First-principles data

Zr6GeBi2 (P-62c) by TM (remark: doubtful: it includes the strain energy of another functional's geometry) -> energy relative to the P-62m order with 50% unlike pairs 123.5 meV/atom
Zr6GeSb2 (P-6) by PET-MAD-S 1.6 (machine-learned potential) -> energy relative to the P-62m order with 50% unlike pairs 69.53 meV/atom
CoAl6Ge2 (P-62c) by LAK (remark: doubtful: it includes the strain energy of another functional's geometry) -> energy relative to the P-62m order with 50% unlike pairs 189.5 meV/atom
Hf6GeAs2 (P-6) by PET-MAD-S 1.6 (machine-learned potential) -> energy relative to the P-62m order with 50% unlike pairs 0.222 meV/atom
Zr3Ru3Si2Ge (P-62c) by HSE (remark: doubtful: it includes the strain energy of another functional's geometry) -> energy relative to the P-62m order with 50% unlike pairs -54.64 meV/atom
Mg6MnAs2 (P3) by r2SCAN+SOC (remark: doubtful: it includes the strain energy of another functional's geometry) -> energy relative to the P-62m order with 50% unlike pairs 42.78 meV/atom